PBEsol on r2SCAN+rVV10 geometries run on a free-standing (-111) film of 6 cation layers cut from monoclinic (P21/c) ZrO2, bare, doped with 1 Ti for Zr per 44 Å² cell, dopants in the outermost cation layer (remark: the same calculation in r2SCAN+rVV10 missed its lab check) finished: E_segr relative to Ti in the middle of the slab (negative means segregation is preferred) = -0.180 eV per Ti
r2SCAN+rVV10 run on free-standing (001) slab of polar orthorhombic (Pca21) HfO2 with 6 cation layers, polar axis c, 1×2 cell, with 2 × (OH⁻ added on the positive face and H⁺ added on the negative face), doped with 1 Ti for Hf per 52 Å² cell, dopants in the outermost cation layer at the polarization's negative face (remark: this method missed its lab check) finished: E_segr relative to Ti in the middle of the slab (negative means segregation is preferred) = -0.630 eV per Ti